DFT results

formula, space group, system, functional, result
Zr3Rh2PdAl3, P-62m, -, HSE06, V/N 17 Å³ per atom
Mn5Si3-type Nb5Si3, -, "silicon-site tungsten (W_Si), x_W = 16.7%", r²SCAN, "cell length a 7.597 Å; cell parameter along the c axis 5.266 Å; ⟨d_NN⟩ (dopant site, 11-fold coordination) 2.808 Å; atomic volume change ΔΩ/Ω_0 2.285 %"
Zr4PdAg, P4/mmm, "neutral Pd vacancy, 24-atom cell", MS-B86bl, DOS within ~0.4 eV of E_F 0.701 states/eV per atom
Ta5Pd, P4/mmm, -, PBEsol, DOS within ~0.4 eV of E_F 0.962 states/eV per atom
Ag2Cu3Al, -, "slab cut parallel to the (001) plane, ~13 Å thick, indexed on the ordered crystal's axes, outermost Ag replaced by Co", PBEsol, work function Φ 4.9 eV
2H-WTe2, -, "2D sheet, 1 monolayer", r2SCAN+rVV10, valence band maximum below the vacuum level 4.9 eV
Au2Ag, Cmcm, "(100) slab, 10.2 Å slab", OFR2, DOS within ~0.2 eV of E_F 0.283 states/eV per atom
Mn4FePtNi4, -, "slab cut parallel to the (110) plane, ~9 Å thick, indexed on the ordered crystal's axes, outermost Mn replaced by Cr", HISS, net magnetic moment μ 2.3 μ_B/atom
WAg, Cmme, "(100) surface, 4.7 Å film", MACE-MPA-0 (machine-learned potential), surface formation energy 1.8 J/m²
InGa3Al2As6, Pm, "neutral gallium vacancy (V_Ga) (site 2 of 3), 48-atom simulation cell, with respect to the elemental phases", PET-OMAD-S (machine-learned potential), defect formation enthalpy ΔH_f 3.0 eV
Ti2Si3C5, Cm, -, PET-OMat-S (machine-learned potential), V/N 12 Å³ per atom
Ti3Se4, C2/m, "(110) slab, 13.3 Å slab", r²SCAN, surface formation energy 0.8 J/m²